r2SCAN+U predicts that layered LiCrO2 (300 K) has a κL along a of 20 W/(m K), a phonon thermal conductivity along b of 20 W/(m K) and a κ_lat (c axis) of 5.4 W/(m K).